Calculated properties

Formula & Functional & Remark & Thermochemical threshold Eth(0 K) [eV] \\
\hline
the gas-phase dissociative electron attachment e⁻ + Si(NHSiMe3) → Si⁻ + NHSiMe3 & B2GP-PLYP-D3(BJ)//ωB97X-D3(BJ) & not checked against measurements & 3.37 \\